Calculated properties

1. SnSi5C6 (R3): MACE-MPA-0 (machine-learned potential) formation enthalpy -0.05 eV/atom
2. AlBP2 (P3m1): LDA formation enthalpy -0.24 eV/atom
3. ordered PbGe1.5Si1.5 (Cm): PW91 formation enthalpy 0.22 eV/atom
4. HfZr3Se8 (I-42m): SevenNet-0 (machine-learned potential) formation enthalpy -1.18 eV/atom
5. AlCuIr (F-43m): r2SCAN formation enthalpy -0.01 eV/atom
6. MgSn5O6 (P4mm): r²SCAN+D3(BJ) formation enthalpy -1.60 eV/atom
7. Ti3SrBa2O9 (P-3m1): MACE-MPA-0+D3(BJ) (machine-learned potential) formation enthalpy -3.34 eV/atom
8. InB6Sb7 (Fmm2): PBE+D3(BJ) formation enthalpy 0.89 eV/atom